Compound & Space group & System & Theory & Remark & Result & measured \\
\hline
monoclinic NiPt$_3$Ta & C2/c, No. 15 & (001) slab, 6.7 Å film & DFT-HSE06 & - & calculated band gap 0.00 eV & - \\
hexagonal Sc$_2$PAs & P6$_3$/mmc, No. 194 & (11$\bar{2}$0) slab, 3.8 Å film & MACE-MPA-0 (machine-learned potential) & doubtful & surface energy 0.90 J/m² & - \\
Au14ZnIn & P4/mmm & Pd substituting for Au (site 2 of 5), 1 in 28 & r2SCAN+SOC & doubtful: it includes the strain energy of another functional's geometry & substitution energy -0.35 eV & - \\
cubic AlAgBaH$_6$ & F$\bar{4}$3m, No. 216 & cadmium incorporated on the aluminum sublattice, 1 in 4 & TPSS & - & density of states within about 0.4 eV of the Fermi level 0.075 states/eV per atom & - \\
Y3PSe2 & - & (10-10) film, about 14 Å thick ({211} on the underlying cubic axes), with In for the outermost Y & DFT-HSE06 & - & calculated band gap 0.00 eV & - \\
rhombohedral LaNa$_3$Cl$_6$ & R$\bar{3}$, No. 148 & (11$\bar{2}$0) slab, 14.0 Å film & DFT-PBEsol & - & calculated band gap 3.84 eV & - \\
Ru2PtAl3 & Cmmm & neutral Al vacancy (14-fold site), 24-atom cell, from the pure elements & DFT-r2SCAN & - & formation energy 4.65 eV & - \\
α-calcium fluoride & - & erbium incorporated on the calcium sublattice, 1 in 8 & DFT-PBEsol & - & calculated widest gap near the Fermi level 1.066 eV; calculated gap between filled and empty levels 0.000 eV & undoped CaF2 (Fm-3m): band gap 12.0 eV (approximate value) \\
orthorhombic MoNa$_5$NO$_4$ & Cmcm, No. 63 & carbon incorporated on the nitrogen sublattice, 1 in 4 & RS-DDH & doubtful: the run may have ended in a false, metastable or unconverged electronic or spin state & calculated widest gap near the Fermi level 2.534 eV; calculated gap between filled and empty levels 0.000 eV & - \\
orthorhombic RhYGe & Pnma, No. 62 & neutral germanium vacancy, 24-atom cell & DFT-r2SCAN & - & mean outward shift of the defect site's first shell of neighbours 0.181 Å; largest shift of a host atom 0.252 Å & - \\
BaPbCl4 & P4/mmm & (101) surface, 16.3 Å film & DFT-HSE06 & - & mean distance to the nearest neighbour 3.039 Å; distance between the film's outermost nuclei 14.57 Å; shortest distance between two atoms 2.927 Å & - \\
CsRbH2Cl4 & I422 & - & DFT-PBEsol & - & bulk modulus 14 GPa & - \\
trigonal Mo$_4$S$_7$Te & P3m1, No. 156 & neutral sulfur vacancy (site 6 of 7), 36-atom cell, from the pure elements & rev-vdW-DF2 & doubtful: it includes the strain energy of another functional's geometry & formation energy 3.34 eV & - \\
rhombohedral Ag$_3$CuSc$_4$O$_8$ & R$\bar{3}$m, No. 166 & - & DFT-r2SCAN & - & formation energy -2.54 eV per atom & - \\
Cs2TlVF6 & - & (110) film, about 13 Å thick, with H for the outermost F & DFT-r2SCAN & doubtful: the cell isn't fully relaxed & magnetic moment 0.20 μB per atom & - \\
tetragonal AgPt$_{12}$Mg$_3$ & P4/mmm, No. 123 & neutral platinum vacancy (site 3 of 5), 32-atom cell & DFT-r2SCAN & - & mean outward shift of the defect site's first shell of neighbours -0.021 Å; largest shift of a host atom 0.036 Å & - \\